Calculated properties

* YNb2Fe2 (space group I4/mmm), neutral Nb-on-Fe antisite, 25-atom cell: HSE06 electronic DOS in a window of about ±0.4 eV centered on the Fermi energy 0.590 states/eV per atom
* Au12AgIn3 (space group Amm2), neutral Au vacancy (site 2 of 6), 32-atom cell, from the pure elements: r2SCAN+SOC (remark: doubtful: it includes the strain energy of another functional's geometry) formation enthalpy 0.38 eV
* Mg2Fe3Sn (space group R-3m), Pb substituting for Mg, 1 out of 8: PBEsol electronic DOS in a window of about ±0.4 eV centered on the Fermi energy 0.847 states/eV per atom, spin polarisation in the vicinity of the Fermi level -47.96 %, maximum local spin moment 2.125 μ_B
* CoSe2(001) slab (space group C2/m), slab thickness = 8.0 Å: HSE06 (remark: doubtful: it includes the strain energy of another functional's geometry) surface energy γ 0.78 J/m²
* FeNi2(110) slab (space group I4/mmm), slab thickness = 7.0 Å: PBEsol electronic DOS in a window of about ±0.2 eV centered on the Fermi energy 1.073 states/eV per atom, spin polarisation in the vicinity of the Fermi level -66.76 %, maximum local spin moment 2.945 μ_B
* Ba3Pd2Zn4 (space group C2/m): PBEsol cell volume per atom 25.8 A^3/atom
* Cr2GaC MAX phase (space group P63/mmc), Sb substituting for Ga, 1 in 8: PBEsol cell parameter a 2.868 Å, cell length c 12.35 Å, ⟨d_NN⟩ (dopant site, 12-fold coordination) 2.768 Å, change in cell volume per atom 2.388 %
* Sr5Pt2Sn (space group Fmmm): r²SCAN cell parameter a 11.67 Å, unit-cell edge length b 11.67 Å, cell length c 15.37 Å
* Cs5AuAs2(11-20) slab (space group R-3m), slab thickness = 9.2 Å: HSE12 calculated lowest direct bandgap 0.598 eV
* W6CoNi3Al6 (space group P-6): SevenNet-0 (machine-learned potential) cell volume per atom 14.5 A^3/atom
* Ca4CdHg3Ge4 (space group I-42m): r²SCAN enthalpy of formation -0.44 eV/atom
* Sr2Nb2O7 (space group C2/m): r²SCAN enthalpy of formation -3.13 eV/atom